Computed values

r²SCAN ΔSCF run on a-GaZnO (Ga:Zn = 5:1), O atom (neighbours Ga at 1.76 Å (which has 3 O), Ga at 1.79 Å (4 O); 2.21 Å from the defect) at an O vacancy holding one H (charge +1; as H on metal; the missing O was bonded to 3 Ga; nearest metals Ga at 1.7 Å, Ga at 1.8 Å, Ga at 2.2 Å, Ga at 3.5 Å and Ga at 3.5 Å) (remark: not checked against measurements; a learned potential made the glass; without the cell's charged background, about 0.2 eV higher per unit of positive charge) finished: core-level O 1s binding-energy shift (relative to its element's mean in the defect-free film) = -0.54 eV
optB88-vdW//rev-vdW-DF2 run on adsorbed HCl on Mo(321) (remark: the same calculation in rev-vdW-DF2 missed its lab check; some starts fell apart, so it may be short-lived) finished: adsorption energy (negative if bound) = -0.41 eV
transition-state theory on r²SCAN+rVV10 run on β-Si3N4(0001) with 6.0 OH/nm² and 6.0 NH/nm², Hf(NO3)4 adsorbed, in-plane cell area 1.50 nm², pressure of the gas 10 Pa (remark: not checked against measurements; includes a surface proton's move; the slab has a lower form) finished: log10 of the equilibrium fractional coverage by the intact molecule, ignoring reactions (250 °C) = 0.0
HSE06-D3(BJ)//r²SCAN+rVV10 run on amorphous HfO2 with 6.7 OH per 100 Å² of surface, reaction [C2H3O2]* + HfCp2Me2 → Me* + [C2H3O2]Hf(C5H5)2Me* (HfCp2Me2 = bis(cyclopentadienyl)dimethylhafnium) at a full inhibitor layer of acetic acid (bound by AcOH + OH* → C2H3O2* + H2O; 6.7 per nm²), 1.19 nm² surface unit cell (remark: not checked against measurements; one patch of a glass that a learned potential made) finished: reaction energy (from the separated reactants to the adsorbed products) = 0.96 eV
B2GP-PLYP-D3(BJ)//ωB97X-D3(BJ) run on gas-phase dissociative electron attachment e⁻ + BH3(SMe2) → BH2(SMe2)⁻ (as loosely held pieces) + H (remark: not checked against measurements) finished: thermochemical threshold energy at 0 K = 2.42 eV
LAK on r²SCAN geometries run on InGaZnO4:Hf (R3m, 25% substitution on the Zn site, [Hf] = 3.1×10²¹ cm⁻³), layered Ga/Zn ordering, periodically repeated neutral impurities, r2SCAN lattice of the pure host crystal, spin-orbit coupling not included (remark: not checked against measurements; the valence band edge is ill-defined) finished: shift on doping of the lowest level into which the valence band edge splits = -2.384 eV, spectral weight of the lowest level into which the valence band edge splits = 9 %, shift on doping of the second-lowest level into which the valence band edge splits = -1.165 eV, spectral weight of the second-lowest level into which the valence band edge splits = 19 %, shift on doping of the third-lowest level into which the valence band edge splits = -1.077 eV, spectral weight of the third-lowest level into which the valence band edge splits = 8 %
ωB97M-V//ωB97X-D3(BJ) run on gas-phase fragmentation of the NbF2Cl3⁻ anion to F⁻ and neutral NbFCl3 (remark: not checked against measurements) finished: dissociation energy at 0 K = 4.54 eV
r²SCAN+rVV10 run on H-terminated Si(111) (one H per surface Si atom), etch step (*Si)3Si• + BCl3(g) → (*Si)3SiCl + BCl2(g) (the dangling bond taking Cl from BCl3), 1.15 nm² supercell (remark: this method missed its lab check on barriers; a state is metallic, and so sensitive to the k-mesh; semilocal DFT tends to lower or remove radicals' barriers) finished: activation barrier (from the adsorbed state) = 1.08 eV, overall barrier (largest rise from any state to a later one, desorption included) = 1.21 eV
collision-limit rate theory on CCSD(T)//ωB97X-D3(BJ) run on vapor-phase ligand metathesis of Al(CH3)2Cl with BH3 giving AlH(CH3)Cl and BH2CH3 (remark: not checked against measurements; no saddle was found, and the real rate may be far lower; the pair may be trapped as a complex) finished: log10 of an upper bound on the rate constant in cm³ molecule⁻¹ s⁻¹ (100 °C, high-pressure limit) = -9.2, log10 of an upper bound on the rate constant in cm³ molecule⁻¹ s⁻¹ (200 °C, high-pressure limit) = -9.2, log10 of an upper bound on the rate constant in cm³ molecule⁻¹ s⁻¹ (300 °C, high-pressure limit) = -9.1, log10 of an upper bound on the rate constant in cm³ molecule⁻¹ s⁻¹ (400 °C, high-pressure limit) = -9.1
RPBE + transition-state theory with r²SCAN vibrations run on Al vacancy on the Al/Zr-terminated (100) surface of L1_2 Zr3Al, lowest-energy displacement pattern found for the top atoms in the termination's own unit cell (remark: the same calculation in r2SCAN missed its lab check on pure metals' adatoms; uses lower magnetic states in which it wasn't relaxed) finished: log10 of the defect's own diffusion coefficient in cm²/s at 300 °C = -14.9, log10 of the surface mass-transport diffusivity δD in cm³/s at 100 °C (stoichiometric crystal) = -44.4, log10 of the surface mass-transport diffusivity δD in cm³/s at 300 °C (stoichiometric crystal) = -31.9, log10 of the surface mass-transport diffusivity δD in cm³/s at 400 °C (stoichiometric crystal) = -28.5
G0W0 from r²SCAN + r²SCAN relaxation energies run on wurtzite GaN (P63mc), interstitial W (remark: a lower state may be missing; spin-orbit coupling matters here, and is left out; less sure for a partly filled d or f shell; a charge may not be stable; an unsure finite-size correction; the host's gap may be too narrow; not converged with the cell's size; not checked against measurements) finished: transition level above valence band (+5/+4) = 0.35 eV
ωB97M-V//ωB97X-D3(BJ) run on the gas-phase dissociation SnF4(OH2) → SnF3(OH2) + F (remark: not checked against measurements) finished: bond dissociation energy at 0 K = 4.69 eV
rev-vdW-DF2 on r²SCAN+rVV10 geometries run on single Au atom on freestanding 1H-WSe2 monolayer with two adjacent Se vacancies in the top Se layer (remark: the same calculation in r2SCAN+rVV10 missed its lab check) finished: binding energy (at its deepest site, against the free atom, positive if bound) = 3.00 eV, energy relative to the free atom (at the transition state for passing through) = 1.45 eV, energy relative to an adatom on the pristine sheet (at its deepest site) = -2.14 eV, energy relative to an adatom on the pristine sheet (at the transition state for passing through) = 2.31 eV
LC-ωPBE-D3(BJ)/SMD//B3LYP-D4 run on splitting of the silicon model compound SiH2(SiH3)-SiH3 at the Si-Si bond by the F⁻ anion in water, no further explicit waters, etchant at 1 mol/L (remark: this method missed its lab check; with so few waters the separated reactants lie too high, so the etchant seems too reactive) finished: Gibbs energy of the reactant complex relative to the separated reactants (25 °C) = 17.3 kJ/mol, Gibbs energy of the product complex relative to the separated reactants (25 °C) = 43.3 kJ/mol
HSE06 on r²SCAN+rVV10 geometries run on V/N co-doped o-HfO2 (nonpolar Pbcn, V on 12.5% of cation sites, N on 6.25% of anion sites), zero external stress, random alloy modelled by one Hf28V4O60N4 SQS (remark: not checked against measurements) finished: energy relative to the polar Pca21 phase = -25.4 meV per formula unit
r²SCAN-D4//PBE0-D3(BJ) run on gas-phase reaction BiMe2(SH) → BiMe2 + SH (remark: not checked against measurements) finished: bond dissociation enthalpy at 298 K = 244.3 kJ/mol
r²SCAN+rVV10 run on amorphous TiO2 with 4.1 OH per nm², reaction O-H* + TiCl4 → O-TiCl3* + HCl, 1.46 nm² cell (remark: one patch of a glass that a learned potential made) finished: Bader charge of the reacting H atom at the transition state = 0.49 e, Bader charge of the reacting Ti atom at the transition state = 2.15 e, Bader charge of the reacting Cl atom at the transition state = -0.54 e
HSE06+rVV10 on r²SCAN+rVV10 geometries run on one Ag atom on free-standing monolayer 1H-MoS2 with O in place of both S atoms of one column (remark: not checked against measurements) finished: barrier to pass through the sheet from where it lands = 5.53 eV
rev-vdW-DF2 run on OH(a) → H(a) + O(a) dissociation step on the Si-terminated Mo5Si3(110) facet (remark: not checked against measurements) finished: reaction energy (each species adsorbed separately) = -0.72 eV
harmonic transition-state theory on RPBE//rev-vdW-DF2 run on the reaction CHC* → C2* + H* on Si-terminated hexagonal MoSi2(10-11) (remark: the barrier may be too low, as DFT didn't follow the whole path) finished: log10 of the forward rate constant in s⁻¹ (200 °C) = -4.2, log10 of the forward rate constant in s⁻¹ (300 °C) = -1.0, log10 of the forward rate constant in s⁻¹ (400 °C) = 1.2, log10 of the backward rate constant in s⁻¹ (300 °C, per site at unit coverages) = 7.2
harmonic transition-state theory on r²SCAN+rVV10//rev-vdW-DF2 run on reaction CH2CHC(O)CHCHCHC* + O* → CH2CHC(O)CHCCHC* + OH* on the Ni(111) surface (remark: the same calculation in rev-vdW-DF2 missed its lab check on barriers; close to its periodic image, so may depend on the cell's size) finished: log10 of the forward rate constant in s⁻¹ (200 °C, per site at unit coverages) = -0.6, log10 of the forward rate constant in s⁻¹ (300 °C, per site at unit coverages) = 1.8, log10 of the forward rate constant in s⁻¹ (400 °C, per site at unit coverages) = 3.6
r²SCAN+rVV10 run on Cu(111) (clean surface), (cyclopentadienyl)tris(dimethylamido)hafnium adsorbed on a full inhibitor layer of acetylacetone (enol) (bound by Hacac → C5H7O2* + ½ H2; 2.7 per nm²), less one molecule per cell,, 1.48 nm² surface unit cell finished: shortest distance from the molecule's C to the surface's Cu = 2.72 Å, height of the precursor's Hf above the undisturbed layer's top heavy atom = 1.4 Å, net Bader charge of the adsorbed molecule = 0.03 e
HSE06 (partly with r²SCAN force constants) + T-matrix and Boltzmann transport run on alpha-Ga2O3 (R-3c), B on Ga's site, neutral, B relaxed off the site, averaged over directions (remark: the same calculation in r2SCAN missed its lab check; the change in the bonds probably reaches beyond the atoms calculated) finished: threshold defect concentration (lowering the lattice thermal conductivity at 300 K by 10%) = 5.6e+19 cm⁻³, threshold defect concentration (lowering the lattice thermal conductivity at 300 K by 50%) = 9.8e+20 cm⁻³
r²SCAN ΔSCF on r²SCAN+rVV10 geometries run on Si-terminated bare CoSi2(111) surface (outermost trilayer Si-Co-Si), surface Co atom (bonded to 7 Si, and to Ta of the adsorbate; 0.2 Å below the adsorbate-free surface's top heavy atom) beside reacted Ta(NMe2)5 (split into C8H24N4Ta (on Co and Si) and C2H6N (on Si)), adsorbed at an areal density of 0.91/nm² (remark: its lab check passed, but had no case like this; its calibration, in a metal, may not carry over; other products may be lower) finished: core-level Co 2p3/2 binding energy (from the Fermi level, calibrated to one measured line) = 778.53 eV